Computed values

Compound & Space group & Case & Functional & Remark & Result \\
\hline
SnAg$_4$ & I4/m & (110) slab, slab thickness = 4.6 Å & DFT-r2SCAN & doubtful & electronic density of states near the Fermi level (within about 0.2 eV) 0.419 states/eV per atom \\
Cu8Al3 & C2/m & (100) surface, 8.0 Å film & DFT (LDA) & - & theoretical E$_{gap}$ 0.0 eV \\